1. CdTe (F-43m) at a substitutional N doping level of 4.5×10²⁰ cm⁻³ (Te-site dopant fraction x = 3.12%), periodically arranged neutral impurities, cell dimensions from r2SCAN+rVV10 for the undoped crystal, no spin-orbit interaction: LAK on r²SCAN geometries (remark: the same calculation in HSE06 missed its lab check) calculated change in E<sub>g</sub> on adding as many holes to the undoped host in jellium 0.007 eV, blue shift of the absorption edge of the undoped host at the same hole concentration in jellium 0.257 eV, optical effective mass for the same hole doping modelled by a uniform neutralising background instead of dopants 0.622 m_0, unscreened free-carrier plasma energy of the dopant-free host under p-type jellium doping to the same carrier concentration 1.00 eV
2. 4H-SiC (P63mc) with Bi on 1.56% of the C sites (7.6×10²⁰ cm⁻³), periodic array of neutral dopants, site beside 4 Si (hexagonal), at the undoped r2SCAN lattice, site symmetry 3m, no spin-orbit coupling: TASK on r²SCAN geometries (remark: the same calculation in HSE06 missed its lab check; another form is close in energy, and other methods may prefer it) calculated change in E<sub>g</sub> on adding as many electrons to the undoped host in jellium -0.020 eV, electron optical effective mass (undoped host, same electron concentration, jellium background) 0.407 m_0, unscreened plasma frequency of the undoped host with the same number of electrons in a jellium background 1.60 eV
3. Al-doped wurtzite CdS (P6₃mc) with Al on 1.39% of the Cd sites (2.8×10²⁰ cm⁻³), periodically arranged neutral impurities, cell dimensions from r2SCAN+rVV10 for the undoped crystal, no spin-orbit interaction: LAK on r²SCAN geometries (remark: the same calculation in HSE06 missed its lab check) calculated change in E<sub>g</sub> on adding as many electrons to the undoped host in jellium 0.000 eV, increase in the absorption threshold energy on adding the same number of electrons to the undoped host in jellium 0.715 eV, electron optical effective mass (undoped host, same electron concentration, jellium background) 0.317 m_0, unscreened plasma frequency of the undoped host with the same number of electrons in a jellium background 1.10 eV
4. InAlP2 (P-4m2) with Cd on 3.12% of the Al sites (3.4×10²⁰ cm⁻³), ordered alloy, periodic array of neutral dopants, at the undoped r2SCAN lattice, no spin-orbit coupling: TASK on r²SCAN geometries (remark: the same calculation in HSE06 missed its lab check; the band edge that is followed isn't the host's outermost in this method) calculated change in E<sub>g</sub> on adding as many holes to the undoped host in jellium 0.016 eV